First-principles data

crystal, space group, method, mean Bader effective charge Q_B of Cr [e], mean Bader effective charge Q_B of F [e]
Cr2F7, Imma, r2SCAN+U, 2.22, -0.63